First-principles data

| crystal | symmetry | functional | result |
|---|---|---|---|
| Li₅ScO₄ | P2/m | r2SCAN shifted to the HSE06 gap | onset of direct absorption at 1 per μm 5.83 eV; calculated onset above band gap 0.12 eV; onset of direct absorption at 10 per μm 6.88 eV; direct absorption at 589 nm 0.00 per μm; efficiency of an ideal solar cell 0.5 μm thick by direct absorption 0.0 % |
| AgCrHfS₄ | P2 | r²SCAN | nearest neighbours (Cr–S) 2.43 Å; nearest neighbours (Hf–S) 2.49 Å; nearest neighbours (Ag–S) 2.57 Å |
| Ba₂SnVO₆ | I4/mmm | r2SCAN+U | volume 13.3 Å³ per atom |
| C₈H₁₆CuN₂O₅ | Pmmn | r2SCAN+rVV10 | mean Bader basin volume (N) 8.2 Å³; mean Bader basin volume (H) 5.1 Å³; mean Bader basin volume (Cu) 10.9 Å³; mean Bader basin volume (C) 7.1 Å³; mean Bader basin volume (O) 16.4 Å³ |
| TiMo2Ga2 | P4/mbm | r²SCAN | electrons per atom (filled shells, Ti 3d) 2.7; band centre from the Fermi level (filled shells, Ti 3d) -1.84 eV; electrons per atom (filled shells, Mo 4d) 5.5; band centre from the Fermi level (filled shells, Mo 4d) -2.28 eV; electrons per atom (filled shells, Ga 4s) 1.0; band centre from the Fermi level (filled shells, Ga 4s) -7.58 eV |
| Rb₂BeBr₄ | P2₁/m | r2SCAN+rVV10 | formation energy -1.70 eV per atom |
| P₄N₃Cl₁₁ | R3 | r2SCAN+rVV10 shifted to the HSE06 gap | refractive index at long wavelengths 1.77; electronic permittivity 3.13; refractive index at 589 nm 1.81; birefringence at long wavelengths 0.022; birefringence at 589 nm 0.023; Abbe number 24 |
| Cs₂AcScSe₄ | P2/m | HSE06 | calculated least direct gap 2.50 eV; calculated band gap with spin-orbit coupling 2.36 eV; calculated least direct gap with spin-orbit coupling 2.36 eV |